[HSE06 on r2SCAN geometries] amorphous InGaZnO4 of low density (5.24 g/cm³), H atom (neighbours In at 1.73 Å (which has 4 O); nearest O at 2.83 and 2.94 Å) at interstitial H (charge -1; as H on metal; nearest metals In at 1.7 Å, Ga at 3.1 Å, Ga at 3.5 Å, Zn at 3.7 Å and Ga at 3.7 Å) (remark: such values missed their lab check, which had only other elements; a learned potential made the glass; usually not the lowest form at this charge): quadrupolar coupling C_Q(²H) = 0.058 MHz, asymmetry ηQ of the quadrupole coupling tensor = 0.07